Q: What does r2SCAN+rVV10 give for Ba8PdZn2 (#12)?
A: The site moments (Zn) is 0.07 μB.

Task: estimate the r2SCAN+rVV10 result for Fr2VSe3 (#63).
Answer: site moments (V) 1.12 μB

Task: estimate the DFT-r2SCAN result for Yb2CoH5 (#107).
Answer: site moments (Yb) -0.15 μB and site moments (Co) 0.32 μB

Q: What does r2SCAN+U give for KLi2UBr6 (#15)?
A: The site moments (U) is 2.78 μB.